{"formula": "RbSrCl3", "sg": "P4/mbm", "xc": "DFT (PBEsol)", "remark": "doubtful", "hole eff. mass (directional harmonic avg.) [m0]": 1.628}
{"formula": "Sc2GeO5", "sg": "C2/c", "case": "-2% uniaxial strain along [010]", "xc": "SG4", "remark": "doubtful", "hole eff. mass (directional harmonic avg.) [m0]": 2.872}
{"formula": "defect chalcopyrite Ga₂HgSe₄", "case": "ε_[001] = +3%, uniaxial", "xc": "DFT (LDA)", "hole eff. mass (directional harmonic avg.) [m0]": 0.217}
{"formula": "C₇H₆ClNO₂", "sg": "P-1", "case": "at 3 gigapascals", "xc": "r2SCAN+D3(BJ)", "remark": "doubtful: the cell isn't fully relaxed", "hole eff. mass (directional harmonic avg.) [m0]": 4.064}
{"formula": "C₁₂H₁₂N₂O₂", "sg": "P-1", "case": "at 3 gigapascals", "xc": "DFT (LDA)", "remark": "doubtful", "hole eff. mass (directional harmonic avg.) [m0]": 2.278}
{"formula": "VAg₂PO₆", "sg": "C2/m", "case": "biaxially strained by +2% in the (100) plane", "xc": "GLLB-SC", "remark": "doubtful", "hole eff. mass (directional harmonic avg.) [m0]": 4.428}
{"formula": "C₆H₈O₄", "sg": "P-1", "xc": "r2SCAN+D3(BJ)", "hole eff. mass (directional harmonic avg.) [m0]": 3.742}
{"formula": "C₉H₅N", "sg": "P-1", "case": "biaxially strained by +0.75% in the (001) plane", "xc": "r2SCAN+D3(BJ)", "hole eff. mass (directional harmonic avg.) [m0]": 2.971, "strain energy [meV/atom]": 0.071, "mean in-plane stress σ_∥ (positive = tensile) [GPa]": 0.131}